DFT results

[HSE06+SOC] Ag2S3 (Fdd2), electrons: thermopower at 600 K for a doping level of 1e+18 cm⁻³ = -646 uV/K, thermopower at 600 K for a doping level of 1e+19 cm⁻³ = -448 uV/K, thermopower at 600 K for a doping level of 1e+20 cm⁻³ = -260 uV/K, thermopower at 600 K for a doping level of 1e+21 cm⁻³ = -110 uV/K
[HSE06+SOC] orthorhombic Pb3TiO6 (Cmc2_1, orthorhombic), electrons: thermopower at 600 K for a doping level of 1e+18 cm⁻³ = -541 uV/K, thermopower at 600 K for a doping level of 1e+19 cm⁻³ = -345 uV/K, thermopower at 600 K for a doping level of 1e+20 cm⁻³ = -167 uV/K, thermopower at 600 K for a doping level of 1e+21 cm⁻³ = -48 uV/K
[r²SCAN+SOC] orthorhombic ordered Sr0.75Ca0.25S (Cmmm, orthorhombic), electrons: thermopower at 600 K for a doping level of 1e+18 cm⁻³ = -590 uV/K, thermopower at 600 K for a doping level of 1e+19 cm⁻³ = -392 uV/K, thermopower at 600 K for a doping level of 1e+20 cm⁻³ = -203 uV/K, thermopower at 600 K for a doping level of 1e+21 cm⁻³ = -65 uV/K
[HSE06+SOC] Sr4V2O9 (P-3c1), electrons (remark: The electrons are so heavy that they may hop rather than move in bands, which the calculation assumes): thermopower at 600 K for a doping level of 1e+18 cm⁻³ = -822 uV/K, thermopower at 600 K for a doping level of 1e+19 cm⁻³ = -624 uV/K, thermopower at 600 K for a doping level of 1e+20 cm⁻³ = -425 uV/K, thermopower at 600 K for a doping level of 1e+21 cm⁻³ = -226 uV/K
[r²SCAN+SOC] monoclinic KScF4 (C2/m, monoclinic), holes (remark: The holes are so heavy that they may hop rather than move in bands, which the calculation assumes): thermopower at 600 K for a doping level of 1e+18 cm⁻³ = 863 uV/K, thermopower at 600 K for a doping level of 1e+19 cm⁻³ = 665 uV/K, thermopower at 600 K for a doping level of 1e+20 cm⁻³ = 466 uV/K, thermopower at 600 K for a doping level of 1e+21 cm⁻³ = 267 uV/K
[HSE06+SOC] orthorhombic ordered W0.5Mo0.5S2 (Cmm2, orthorhombic), electrons: thermopower at 600 K for a doping level of 1e+18 cm⁻³ = -687 uV/K, thermopower at 600 K for a doping level of 1e+19 cm⁻³ = -489 uV/K, thermopower at 600 K for a doping level of 1e+20 cm⁻³ = -295 uV/K, thermopower at 600 K for a doping level of 1e+21 cm⁻³ = -122 uV/K
[r²SCAN+SOC] tetragonal ordered MgTe0.2Se0.8 (I-4m2, tetragonal), electrons: thermopower at 600 K for a doping level of 1e+18 cm⁻³ = -396 uV/K, thermopower at 600 K for a doping level of 1e+19 cm⁻³ = -206 uV/K, thermopower at 600 K for a doping level of 1e+20 cm⁻³ = -66 uV/K
[HSE06+SOC] tetragonal Cd4BeTe5 (I-4, tetragonal), electrons: thermopower at 600 K for a doping level of 1e+18 cm⁻³ = -317 uV/K, thermopower at 600 K for a doping level of 1e+19 cm⁻³ = -141 uV/K, thermopower at 600 K for a doping level of 1e+20 cm⁻³ = -45 uV/K
[r²SCAN+SOC] monoclinic Ca3B2S6 (C2/c, monoclinic), electrons: thermopower at 600 K for a doping level of 1e+18 cm⁻³ = -717 uV/K, thermopower at 600 K for a doping level of 1e+19 cm⁻³ = -519 uV/K, thermopower at 600 K for a doping level of 1e+20 cm⁻³ = -322 uV/K, thermopower at 600 K for a doping level of 1e+21 cm⁻³ = -134 uV/K
[r²SCAN+SOC] TiP-type HfAs (P63/mmc), electrons (remark: The undoped crystal's own electrons and holes change the coefficient by 10 μV/K or more up to 10²¹ per cm³ at 300 K, up to 10²¹ at 600 K and up to 10²¹ at 900 K, and the second set's often at heavier doping and lower temperature too. Those values hang on the overlap, and on giving electrons and holes the same relaxation time. r2SCAN can close a real gap. HSE06 gives these bands no gap): thermopower at 600 K for a doping level of 1e+18 cm⁻³ = -25 uV/K, thermopower at 600 K for a doping level of 1e+19 cm⁻³ = -25 uV/K, thermopower at 600 K for a doping level of 1e+20 cm⁻³ = -26 uV/K, thermopower at 600 K for a doping level of 1e+21 cm⁻³ = -31 uV/K
[HSE06+SOC] orthorhombic ordered BaSe0.2S0.8 (Immm, orthorhombic), holes: thermopower at 600 K for a doping level of 1e+18 cm⁻³ = 700 uV/K, thermopower at 600 K for a doping level of 1e+19 cm⁻³ = 502 uV/K, thermopower at 600 K for a doping level of 1e+20 cm⁻³ = 307 uV/K, thermopower at 600 K for a doping level of 1e+21 cm⁻³ = 128 uV/K
[r²SCAN+SOC] w-BN (P6_3mc, hexagonal), electrons: thermopower at 600 K for a doping level of 1e+18 cm⁻³ = -531 uV/K, thermopower at 600 K for a doping level of 1e+19 cm⁻³ = -334 uV/K, thermopower at 600 K for a doping level of 1e+20 cm⁻³ = -152 uV/K